DFT results

Calculations on the oxidative addition reaction Mo(C6H6)(CO)2 + HCl → MoH(C6H6)Cl(CO)2 in the gas phase with ωB97X-D3(BJ) (remark: the path may end in a higher isomer of the product) yield a Cl–H distance in the product (broken bond) of 3.87 Å, a product Mayer bond order for the broken chlorine–hydrogen bond of 0.00, a newly formed Mo–Cl bond distance in the product of 2.46 Å, a Mayer bond order of the new Mo-Cl bond in the product of 0.91, a newly formed Mo–H bond distance in the product of 1.69 Å and a Mayer bond order of the new Mo-H bond in the product of 0.80.